Calculated properties

| Compound | System | Method | Remark | Result |
|---|---|---|---|---|
| α-cristobalite SiO2(101) with 4.9 single silanols per nm² | C atom (in C2H7HfO3Zn; bonded to 2 H, C and Zn) of the adsorbed product of the step Hf-O-H* + ZnEt2 → Hf-O-ZnEt* + C2H6 (earlier: HfCl4 binds at O-H and loses Cl as HCl, then H2O replaces the grafted group's Cl with OH, releasing HCl (three times)), coverage 0.61 per nm² | HSE06 ΔSCF on r2SCAN+rVV10 geometries | its lab check passed, but had no case like this; the product may have lower forms | C 1s XPS binding energy referred to the vacuum level of the surface before adsorption and calibrated to a single measured peak 289.51 eV |
| bare Ru(0001) surface | C atom (bonded to 3 H and C; one of 2 alike) of intact adsorbed acetone, coverage = 0.99/nm2 | PBEsol ΔSCF on r2SCAN+rVV10 geometries | - | C 1s binding energy (referenced to the Fermi level, calibrated to one measured line) 284.35 eV |